Q: What does DFT (r2SCAN) give for a (010) slab of Al₂Te₃ (aluminum telluride) (Cc) (remark: perhaps lowered by a distortion)?
A: The surface energy σ is 0.4 J m-2.

Task: estimate the hybrid DFT (HSE06) result for GeO2 (Fdd2).
Answer: calculated minimum direct band gap 5.59 eV
In experiments on GeO2 (rutile, P42/mnm), the band gap is 4.68 eV.

Q: What does Boltzmann equation in r²SCAN, with Cd's mass set to 200.6 give for Be1 Cd1 Se2 (I4̄2d) (temperature: 300, mass of: Cd, mass: 200.6)?
A: The off-diagonal share of the phonon thermal conductivity at 300 K from r2SCAN Boltzmann transport with one atomic species assigned a different mass is 1.69 %, the four-phonon contribution to the total scattering rate of heat-carrying phonons at 300 K with one element's mass modified (BTE, r2SCAN) is 10.4 %, the phonon MFP at 50% κL accumulation at 300 K from the r2SCAN BTE with the atomic mass of one element modified is 214.7 nm, the κL along a at 300 K (BTE, r2SCAN, one element's mass modified) is 5.74 W m⁻¹ K⁻¹, the b-axis lattice thermal conductivity at 300 K (BTE, r2SCAN) with the atomic mass of one element changed is 5.74 W m⁻¹ K⁻¹ and the lattice thermal conductivity along the c axis at 300 K (BTE, r2SCAN, one element's mass modified) is 4.80 W m⁻¹ K⁻¹.

Q: What does DFT (r2SCAN) give for Ti5Tc3 (P4/mmm)?
A: The spin polarization of the current (negative for minority spin) is 17 %, the ωp,min over all directions is 2.78 eV, the largest principal value of the plasma frequency tensor is 4.33 eV, the resistivity–MFP product is 13.3 10⁻¹⁶ Ω m², the minimum ρλ over the transport axes is 10.7 10⁻¹⁶ Ω m² and the product of bulk resistivity and mean free path along the least favourable axis is 26.2 10⁻¹⁶ Ω m².

Q: What does DFT (r2SCAN) give for Ga1 Y4 Zn3 (Pmm2)?
A: The cell volume per atom is 24 Å^3/atom.

Q: What does DFT (r2SCAN) give for YGa2 (P6/mmm)?
A: The density ρ is 6.07 g/cm³, the signed distance to the hull of all other phases (positive above) is -63 meV per atom, the cohesive energy (E_coh) is 4.04 eV atom⁻¹ and the electronic DOS g(EF) is 0.36 per eV per atom.

Q: What does r²SCAN+rVV10 give for Ag1 Al1 Cd1 Te3 (I4̄2d)?
A: The cell volume per atom is 32 Å^3/atom.

Q: What does hybrid DFT (HSE06) give for Al1 C1 N1 Si1 (P3m1)?
A: The HSE06 lattice thermal conductivity in the a direction at 300 K from the phonon BTE is 350.22 W m⁻¹ K⁻¹, the bb component of the lattice thermal conductivity tensor at 300 K (BTE with HSE06 force constants) is 350.22 W m⁻¹ K⁻¹, the c-axis lattice thermal conductivity at 300 K from the Boltzmann transport equation with HSE06 is 240.51 W m⁻¹ K⁻¹, the MFP below which phonons contribute 50% of κ_lat at 300 K (HSE06, BTE) is 494.3 nm, the average isotopically pure lattice thermal conductivity at 300 K (BTE, HSE06) is 321.90 W m⁻¹ K⁻¹ and the four-phonon scattering fraction for heat-carrying phonons at 300 K (BTE, HSE06) is 1.6 %.

Q: What does r²SCAN+rVV10 give for Cu4 Rb1 Se3 (P4/mmm)?
A: The minimum principal-axis plasma energy ħω_p,min is 1.16 eV, the second-highest principal plasma energy divided by the highest is 1, the flat-surface solar absorptance is 73 %, the visible light transmittance of a film 10 nm thick is 72 %, the −ε1/ε2 at 633 nm is 0.00 and the reflectance at 633 nm is 18 %.

Q: What does DFT (r2SCAN) give for a (331) slab of Cl6 Li1 Rb2 Tb1 (Fm3̄m) (remark: perhaps lowered by a distortion)?
A: The surface energy σ is 0.2 J m-2.

Task: estimate the Boltzmann equation in r²SCAN result for As1 Ni1 O3 (P1) (remark: without scattering by spins).
Answer: max/min LTC anisotropy at 300 K (DFT-r2SCAN + BTE) 2.27, smallest principal value of the lattice thermal conductivity tensor at 300 K from the Boltzmann transport equation with r²SCAN 4.08 W m⁻¹ K⁻¹ and average lattice thermal conductivity at 300 K (r2SCAN) 6.66 W m⁻¹ K⁻¹

Q: What does r²SCAN+U give for FeSbO₄ (iron antimonate) (Cmmm) (remark: without scattering by spins)?
A: The r2SCAN+U phonon thermal conductivity in the a direction at 300 K from Boltzmann transport theory is 27.43 W m⁻¹ K⁻¹, the lattice contribution to the thermal conductivity along b at 300 K (Peierls–Boltzmann equation, r2SCAN with a Hubbard U correction) is 18.64 W m⁻¹ K⁻¹, the κL along c at 300 K (r2SCAN+U, phonon BTE) is 42.32 W m⁻¹ K⁻¹, the r2SCAN+U Boltzmann-transport lattice thermal conductivity κl along the highest-κ direction at 300 K is 42.32 W m⁻¹ K⁻¹ and the average κL at 300 K without isotope scattering (r2SCAN+U, phonon BTE) is 29.68 W m⁻¹ K⁻¹.

Q: What does DFT (r2SCAN) give for Al1 C2 In1 V4 (P6̄m2)?
A: The calculated band gap is 0.0 eV.

Task: estimate the hybrid DFT (HSE06) result for cubic rubidium sulfide.
Answer: calculated band gap 2.9 eV

Q: What does phonons alone in r²SCAN, at 300 K give for C1 N3 Sc8 (R3̄m)?
A: The electron mean free path λ at 300 K (r2SCAN, with any SOC correction) is 6.2 nm and the phonon-limited electrical resistivity at 300 K is 26.44 micro-ohm cm.

Task: estimate the DFT (r2SCAN) result for Gd5Y3O12 (I212121).
Answer: cell volume per atom 15 Å^3/atom